Calculated properties

DFT (PBE) run on MoOS (F-43m) finished: formation energy = -0.61 eV per atom